the gas-phase reaction Ir(C5Me5)(C2H4)2 + H2 → IrH(C2H4)2 + C5Me5H by CCSD(T)//PBE0-D3(BJ) (remark: not checked against measurements) → reaction enthalpy at 298 K 217.5 kJ/mol